crystal; system; functional; remark; result
Si(100)-(2×1) fully covered by NH2–Si–Si–H dimers, all oriented the same way within the row; etch step (*Si)2(*SiH)Si(NH2) + HBr(g) → (*Si)(*SiH)SiBr(NH2) + *SiH (HBr breaking the Si-Si back bond), in-plane cell area of 1.18 nm²; rev-vdW-DF2//r2SCAN+rVV10; not checked against measurements; energy of reaction from isolated reactants to product at the most favorable site sampled -0.42 eV
the reaction Ni(CH2CHCH)* → Ni* + CH2CHCH* on Al-terminated NiAl(100); -; optB88-vdW//rev-vdW-DF2; this method puts whole depositions too far uphill; reaction energy for separately adsorbed reactants and products -0.15 eV
reaction Hf(MeCp)(NH)* + H* → Hf(NH)* + MeCpH* on Hf/N-terminated HfN(100); MeCpH: 1-methylcyclopentadiene; r2SCAN+rVV10//rev-vdW-DF2; this method puts whole depositions too far uphill; reaction energy for separately adsorbed reactants and products 1.82 eV
AlH3I* + Cu* → AlH2I* + CuH* on η2-CuAl(001) (axes b < c < a) with mixed Al/Cu termination; -; RPBE//rev-vdW-DF2; this method puts whole depositions too far uphill; reaction energy for separately adsorbed reactants and products -0.33 eV
reaction CHCHCHC* → CHCHC* + CH* on Mo/Si-terminated tetragonal MoSi2(110); -; RPBE//rev-vdW-DF2; not checked against measurements; reaction energy for separately adsorbed reactants and products -0.74 eV
reaction H2O2* → 2 OH* on Rh(111) precovered with 1.3 hfac per nm²; 1.57 nm² cell, hfac: hexafluoroacetylacetonate; optB88-vdW//rev-vdW-DF2; "not checked against measurements; an adsorbed state may be short-lived"; reaction energy for separately adsorbed reactants and products -2.77 eV
acac* + H2O* → Hacac* + OH* on Ir(100); Hacac: acetylacetone (enol), acac: acetylacetonate; rev-vdW-DF2; not checked against measurements; reaction energy for separately adsorbed reactants and products -0.32 eV
α-cristobalite SiO2(101) with 4.9 F per nm²; "etch step (*O)2SiF2 + CF3(g) → (*O)SiF2• + *OCF3 (CF3• breaking the Si-O back bond, from the O side; once the site has reacted with 1 HF), 1.63 nm² cell"; HSE06-D3(BJ)//r2SCAN+rVV10 with a ωB97M-V cluster correction; "not checked against measurements; other bonds change too"; E(product) − E(separated reactants) 0.03 eV
splitting of surface-bound N2O into surface-bound NO and N on the ruthenium (0001) surface already carrying 1.9 cyclopentadienyl ligands per square nanometer; A = 1.59 nm²; optB88-vdW//rev-vdW-DF2; not checked against measurements; reaction energy for separately adsorbed reactants and products -2.01 eV
ZrCpCl3_ads + AlI2_ads → ZrCpCl2_ads + AlClI2_ads on Al-terminated D0_23-ZrAl3(110); -; rev-vdW-DF2; this method puts whole depositions too far uphill; reaction energy for separately adsorbed reactants and products -0.43 eV
2×1-reconstructed Ge(001), otherwise H-terminated; "reaction Si2H5* + H* → SiH2* + SiH4(g) (elimination from an adsorbed fragment; the group's SiH3 leaves with the other site's H, and its Si atom bonds to that site) at neighbouring atoms of two dimers in one row (Ge-Si2H5 and Ge-H), surface supercell of 2.56 nm²"; HSE06-D3(BJ)//r2SCAN+rVV10 with a CCSD(T) cluster correction; not checked against measurements; "reaction energy to the separated products 1.11 eV; reaction energy, final state = products on the surface before desorption 0.88 eV; desorption energy E_des (gaseous product) 0.23 eV"
the reaction Al(N(CH3)2)(hfac)* → Al(hfac)* + N(CH3)2* on Al/Cu-terminated θ-CuAl2(101); hfac: hexafluoroacetylacetonate; optB88-vdW//rev-vdW-DF2; this method puts whole depositions too far uphill; reaction energy for separately adsorbed reactants and products 0.69 eV
decomposition of chemisorbed or physisorbed AlCl4 to surface-bound AlCl3 and Cl on Al/Ru-terminated RuAl(110); -; rev-vdW-DF2; this method puts whole depositions too far uphill; reaction energy for separately adsorbed reactants and products -0.57 eV